{"compound": "Ba₂GaSn₆(110) slab", "space_group": "Fm3̄m, No. 225", "system": "7.2 Å thick film", "method": "optB88-vdW", "remark": "doubtful", "average DOS within approximately ±0.2 eV of the Fermi level [states/eV per atom]": 0.554}
{"compound": "PuSi(001) slab", "space_group": "Pnma, No. 62", "system": "8.4 Å thick film", "method": "PBEsol", "average DOS within approximately ±0.2 eV of the Fermi level [states/eV per atom]": 3.276, "spin polarization near the Fermi level [%]": 85.69}
{"compound": "Ta5Mo3", "space_group": "C2/m", "system": "(010) surface, 4.8 Å film", "method": "r2SCAN+SOC", "average DOS within approximately ±0.2 eV of the Fermi level [states/eV per atom]": 0.720}
{"compound": "CuAlGe(110) slab", "space_group": "F4̄3m, No. 216", "system": "6.1 Å thick film", "method": "r2SCAN", "average DOS within approximately ±0.2 eV of the Fermi level [states/eV per atom]": 0.441}
{"compound": "InTeS₂", "space_group": "R3̄m, No. 166", "method": "BLYP", "average DOS within approximately ±0.2 eV of the Fermi level [states/eV per atom]": 0.362, "Fermi-surface average of v_F [10⁵ m/s]": 5.149}
{"compound": "MoRu2", "space_group": "P63/mmc", "system": "(0001) surface, 6.5 Å film", "method": "rMS-RPBEl", "average DOS within approximately ±0.2 eV of the Fermi level [states/eV per atom]": 1.418}
{"compound": "alpha-ZrSi", "space_group": "Pnma", "system": "(110) surface, 9.9 Å film", "method": "LDA", "average DOS within approximately ±0.2 eV of the Fermi level [states/eV per atom]": 0.470}
{"compound": "Co3Ga2Al2", "space_group": "R-3m", "system": "(0001) surface, 6.4 Å film", "method": "HSE06", "average DOS within approximately ±0.2 eV of the Fermi level [states/eV per atom]": 0.536}
{"compound": "HfTaSi₂C₄(112̄0) slab", "space_group": "P3m1, No. 156", "system": "4.9 Å thick film", "method": "PBEsol", "average DOS within approximately ±0.2 eV of the Fermi level [states/eV per atom]": 0.160}
{"compound": "Ba₃Pd₂Zn₄(001) slab", "space_group": "C2/m, No. 12", "system": "8.8 Å thick film", "method": "HSE06", "remark": "doubtful", "average DOS within approximately ±0.2 eV of the Fermi level [states/eV per atom]": 0.596}
{"compound": "Ta7Mo", "space_group": "I4/mmm", "method": "TM", "average DOS within approximately ±0.2 eV of the Fermi level [states/eV per atom]": 1.202}
{"compound": "V4WIr5", "space_group": "P4/mmm", "system": "(110) surface, 7.7 Å film", "method": "HISS", "average DOS within approximately ±0.2 eV of the Fermi level [states/eV per atom]": 0.710}
{"compound": "Ca2Mg6Y", "space_group": "P6/mmm", "system": "(11-20) surface, 13.6 Å film", "method": "optPBE-vdW", "remark": "doubtful", "average DOS within approximately ±0.2 eV of the Fermi level [states/eV per atom]": 1.103}
{"compound": "Ti₄CoBi₂(101) slab", "space_group": "I4/mcm, No. 140", "system": "4.4 Å thick film", "method": "PBEsol", "average DOS within approximately ±0.2 eV of the Fermi level [states/eV per atom]": 1.284}
{"compound": "TaGeTe₄", "space_group": "Cmc2₁, No. 36", "system": "atomically thin sheet, 1 ML", "method": "HSE06+D3(BJ)", "remark": "doubtful", "average DOS within approximately ±0.2 eV of the Fermi level [states/eV per atom]": 0.338}
{"compound": "Mn₄FePtNi₄(110) slab", "space_group": "P4mm, No. 99", "system": "6.1 Å thick film", "method": "r2SCAN", "average DOS within approximately ±0.2 eV of the Fermi level [states/eV per atom]": 0.560, "spin polarization near the Fermi level [%]": -46.32, "highest spin magnetic moment among all atomic sites [μB]": 4.039}
{"compound": "LaSc5Zn4", "space_group": "P4/mmm", "method": "r2SCAN+SOC", "average DOS within approximately ±0.2 eV of the Fermi level [states/eV per atom]": 0.888}
{"compound": "V2Mo2Al3", "space_group": "R-3m", "system": "(0001) surface, 18.4 Å film", "method": "PBEsol", "average DOS within approximately ±0.2 eV of the Fermi level [states/eV per atom]": 0.796}
{"compound": "Ca₅Ag₄Zn(110) slab", "space_group": "P4/mmm, No. 123", "system": "10.3 Å thick film", "method": "PBEsol", "average DOS within approximately ±0.2 eV of the Fermi level [states/eV per atom]": 0.784}
{"compound": "LaPd₅Al₂(100) slab", "space_group": "I4/mmm, No. 139", "system": "4.2 Å thick film", "method": "PBEsol", "remark": "doubtful", "average DOS within approximately ±0.2 eV of the Fermi level [states/eV per atom]": 0.547}
{"compound": "orthorhombic CoSe2", "space_group": "Pnnm", "system": "(010) surface, 8.6 Å film", "method": "r2SCAN", "average DOS within approximately ±0.2 eV of the Fermi level [states/eV per atom]": 0.626}
{"compound": "Hf6CuTe2", "space_group": "P-62m", "system": "(10-10) surface, 6.5 Å film", "method": "r2SCAN+D3(BJ)-ATM", "average DOS within approximately ±0.2 eV of the Fermi level [states/eV per atom]": 1.333}
{"compound": "Rh₂AgZn₃(110) slab", "space_group": "P4/mmm, No. 123", "system": "8.6 Å thick film", "method": "PBEsol", "average DOS within approximately ±0.2 eV of the Fermi level [states/eV per atom]": 0.438}
{"compound": "ZnAl₃(110) slab", "space_group": "P4/mmm, No. 123", "system": "10.0 Å thick film", "method": "PBEsol", "remark": "doubtful", "average DOS within approximately ±0.2 eV of the Fermi level [states/eV per atom]": 0.346}
{"compound": "Ti₂VMo₂(0001) slab", "space_group": "R3̄m, No. 166", "system": "18.0 Å thick film", "method": "HSEsol", "average DOS within approximately ±0.2 eV of the Fermi level [states/eV per atom]": 0.831}
{"compound": "VPtGa", "space_group": "I4mm, No. 107", "method": "r2SCAN+SOC", "average DOS within approximately ±0.2 eV of the Fermi level [states/eV per atom]": 0.749, "Fermi-surface average of v_F [10⁵ m/s]": 2.439}
{"compound": "PtPd₃Se₈", "space_group": "C2/m, No. 12", "system": "atomically thin sheet, 2 ML", "method": "mBEEF", "average DOS within approximately ±0.2 eV of the Fermi level [states/eV per atom]": 0.267}
{"compound": "MgGa₂(110) slab", "space_group": "I4/mmm, No. 139", "system": "4.3 Å thick film", "method": "GAM", "remark": "doubtful", "average DOS within approximately ±0.2 eV of the Fermi level [states/eV per atom]": 0.512}
{"compound": "BaPdAg2In4", "space_group": "R-3m", "system": "(10-10) surface, 6.7 Å film", "method": "BLYP", "average DOS within approximately ±0.2 eV of the Fermi level [states/eV per atom]": 0.436}
{"compound": "Rh5Sn", "space_group": "C2/m", "method": "r2SCAN", "average DOS within approximately ±0.2 eV of the Fermi level [states/eV per atom]": 1.286}
{"compound": "Mg3RhAg2", "space_group": "P4/mmm", "method": "MS1", "average DOS within approximately ±0.2 eV of the Fermi level [states/eV per atom]": 0.280}
{"compound": "Co₃Ni(111) slab", "space_group": "Pm3̄m, No. 221", "system": "10.0 Å thick film", "method": "LDA", "average DOS within approximately ±0.2 eV of the Fermi level [states/eV per atom]": 1.163, "highest spin magnetic moment among all atomic sites [μB]": 1.645}